First-principles data

an O vacancy with added 2 F near the interface of SiO2 on Si(001) (model 3), 0.3 Å into the Si from interface 1 by r2SCAN (remark: one site in one model; includes a wider rearrangement of the stack; not checked against measurements) => binding energy (positive if bound) relative to 2 separate atoms of interstitial F 8.1 Å into the Si (Fermi level at the VBM of Si) 3.50 eV, binding energy (positive if bound) relative to 2 separate atoms of interstitial F 8.1 Å into the Si (Fermi level at mid-gap of Si) 4.26 eV, binding energy (positive if bound) relative to 2 separate atoms of interstitial F 8.1 Å into the Si (Fermi level at the CBM of Si) 4.62 eV